| compound | space group | system | functional | remark | result |
|---|---|---|---|---|---|
| TaSn2Pt2Se10 | P-3m1 | +1.6% uniaxial strain along [1-100] | LDA | - | mean density of states in a window of roughly ±0.4 eV centred on EF 0.247 states/eV per atom |
| Ga1 Mn3 Se8 V1 | R3m, #160 | - | r²SCAN | doubtful | mean density of states in a window of roughly ±0.4 eV centred on EF 0.276 states/eV per atom; spin polarization around the Fermi energy 46.51 %; maximum spin magnetic moment on a single atom 2.992 μB |
| Cu1 Mg3 Rh1 Y3 Zn1 | P-62m, #189 | - | r²SCAN | - | mean density of states in a window of roughly ±0.4 eV centred on EF 0.694 states/eV per atom; configurational energy (P-6 ordering taken as zero) 1.062 meV/atom |
| Nb1 O4 V1 | Pmc2_1, #26 | - | PBEsol+SOC | - | mean density of states in a window of roughly ±0.4 eV centred on EF 0.552 states/eV per atom; maximum spin magnetic moment on a single atom 1.598 μB; maximum absolute local orbital moment 0.037 μB |
| MnPdSb4 | P2/m | spins up-down-up-down | HSE06 | - | mean density of states in a window of roughly ±0.4 eV centred on EF 0.349 states/eV per atom; maximum spin magnetic moment on a single atom 3.146 μB |
| SnGeC4 | P3m1 | - | GGA-PBEsol | - | mean density of states in a window of roughly ±0.4 eV centred on EF 0.241 states/eV per atom |
| Al1 Fe3 Pt12 | P4/mmm, #123 | under biaxial strain of +0.75% in the (001) plane | HSE06 | - | mean density of states in a window of roughly ±0.4 eV centred on EF 0.415 states/eV per atom; spin polarization around the Fermi energy -6.07 %; maximum spin magnetic moment on a single atom 3.902 μB |
| As1 Ga3 N5 Sb3 | P3m1, #156 | at 2 GPa | r2SCAN+D3(BJ) | - | mean density of states in a window of roughly ±0.4 eV centred on EF 0.211 states/eV per atom |